Formula	Case	Functional	Remark	Vacuum-level shift upon adsorption (vs. the adsorbate-free surface) [eV]
(0001)-oriented AlN with three-quarters of a monolayer of fluorine atoms, referenced to the topmost aluminum layer	intact adsorbed SiH4, adsorbate coverage of 1.00 per nm²	r2SCAN on r2SCAN+rVV10 geometries	the slab has an unscreened polarization field; a bond of the surface opens	0.31
hydroxylated (111) surface of bixbyite-type In2O3 with a bridging OH coverage of 3.4 nm⁻²	reacted HCl (split into Cl (on In) and H (on O)), adsorbate coverage of 0.56 per nm²	r2SCAN on r2SCAN+rVV10 geometries	other products may be lower	0.25
pristine monoclinic ZrO2(-111)	reacted dicobalt hexacarbonyl tert-butylacetylene (rearranged), adsorbate coverage of 0.75 per nm²	r2SCAN on r2SCAN+rVV10 geometries	other products may be lower	-0.71
hydroxylated α-cristobalite SiO2(101) (single silanols, 4.9 OH/nm²)	intact adsorbed Mo(NMe2)4, adsorbate coverage of 0.61 per nm²	r2SCAN on r2SCAN+rVV10 geometries	-	-0.58